cubic Sc6Sn2N (No. 225), (111) surface plane, 15.4 Å thin film
functional: HSE12
remark: doubtful: it includes the strain energy of another functional's geometry
surface energy: 1.09 J/m²

trigonal In4P3As (No. 156), (11-20) surface plane, 4.2 Å thin film
functional: DFT-r2SCAN
surface energy: 0.52 J/m²

hexagonal Nb4ZnSnC2 (No. 187), (11-20) surface plane, 6.3 Å thin film
functional: DFT-HSE06
remark: doubtful: it includes the strain energy of another functional's geometry
surface energy: 2.29 J/m²

Th2Pd2In (P4/mbm), (100) surface, 11.7 Å film
functional: DFT-HSE06
remark: doubtful: it includes the strain energy of another functional's geometry
surface energy: 1.56 J/m²

tetragonal Ti5AlPb2 (No. 140), (101) surface plane, 4.6 Å thin film
functional: r2SCAN+SOC
remark: doubtful: it includes the strain energy of another functional's geometry
surface energy: 1.50 J/m²

Hf2Au3 (P4/nmm), (100) surface, 3.5 Å film
functional: TM
remark: doubtful: it includes the strain energy of another functional's geometry
surface energy: 2.07 J/m²

AuCu2Zn (Pmmm), (110) surface, 17.4 Å film
functional: DFT-HSE06
remark: doubtful: it includes the strain energy of another functional's geometry
surface energy: 1.00 J/m²

orthorhombic Pt3Au (No. 47), (110) surface plane, 11.4 Å thin film
functional: DFT-PBEsol
surface energy: 1.64 J/m²

SrYZn2Ga2 (P-3m1), (11-20) surface, 8.9 Å film
functional: mBEEF
remark: doubtful: it includes the strain energy of another functional's geometry
surface energy: 1.15 J/m²

Pb3S2Se (P21/m), (010) surface, 12.0 Å film
functional: DFT-PBEsol
surface energy: 0.20 J/m²

tetragonal Pt5Au4 (No. 139), (110) surface plane, 12.0 Å thin film
functional: DFT-PBEsol
surface energy: 1.61 J/m²

tetragonal Sr2MgZn (No. 123), (110) surface plane, 8.2 Å thin film
functional: DFT-r2SCAN
surface energy: 0.55 J/m²

tetragonal CaPd2InGa (No. 129), (100) surface plane, 4.3 Å thin film
functional: DFT-PBEsol
surface energy: 0.99 J/m²

tetragonal FeRh2Pt (No. 119), (100) surface plane, 7.6 Å thin film
functional: SevenNet-0 (machine-learned potential)
surface energy: 1.94 J/m²

orthorhombic Rb2CuCl2Br2 (No. 64), (110) surface plane, 9.8 Å thin film
functional: LAK
remark: doubtful: it includes the strain energy of another functional's geometry
surface energy: 0.23 J/m²

Y2Rh2In (Immm), (010) surface, 8.7 Å film
functional: DFT-PBEsol
surface energy: 1.62 J/m²